{"formula": "Cd4SSe2Te", "sg": "P3m1", "case": "-0.5% biaxial strain in the (0001) plane", "xc": "r²SCAN", "volume [Å³ per atom]": 29.4}
{"formula": "In2SeS", "sg": "Cm", "xc": "PET-MAD-S 1.6+D3(BJ) (machine-learned potential)", "energy relative to the Pm order with 50% unlike pairs [meV/atom]": 2.229}
{"formula": "Ge1 Si1 Te8 W2", "sg": "Pmmm", "xc": "GGA-PBE", "density of states within about 0.4 eV of the Fermi level [states/eV per atom]": 0.876}
{"formula": "face-centered cubic W", "expt.": "W (Im-3m): shear modulus 152 GPa (single crystal, same in all crystal directions), Young's modulus 415 GPa (polycrystal, annealed, 99.5 wt% W), Poisson's ratio 0.27 (polycrystal, 298 K, typical value, isotropic)", "xc": "EAM (force field)", "remark": "doubtful: the cell is unstable against strain in DFT", "shear modulus (Hill average) [GPa]": 69.47, "Young's modulus (Hill average) [GPa]": 183.0, "elastic constant C11 [GPa]": 219.7, "elastic constant C12 [GPa]": 140.4, "elastic constant C44 [GPa]": 101.1, "Poisson's ratio (Hill average)": 0.317}